Task: estimate the HSE06+D3(BJ)-ATM result for Sc replacing Ca in CaFCl in P6$_3$/mmc, hexagonal (1/8 substitution).
Answer: calculated maximum gap around the Fermi energy 5.132 eV, calculated HOMO-LUMO gap 1.836 eV, net spin magnetic moment per cell 1 μ_B and maximum spin magnetic moment on a single atom 0.547 μ_B

Task: estimate the DFT (PBEsol) result for Bi replacing W in W$_2$TiCN$_2$ in P$\bar{6}$m2, hexagonal (1/8 substitution).
Answer: substitutional energy 7.9 eV

Q: What does revPBE give for the (0001) surface plane of D019 InTi$_3$ (7.1-Å-thick slab)?
A: The work function is 3.7 eV.

Task: estimate the DFT-LDA result for the (001) surface plane of NiLaSi$_2$ in Cmcm, orthorhombic (4.1-Å-thick slab).
Answer: work function 3.8 eV